| formula | symmetry | functional | remark | formation energy from the elements [eV per atom] |
|---|---|---|---|---|
| PbSnK4Se2Te2 | Pm, #6 | r2SCAN | - | -0.99 |
| Ta2CdO6 | C2/m, #12 | LDA | doubtful: it includes the strain energy of another functional's geometry | -2.76 |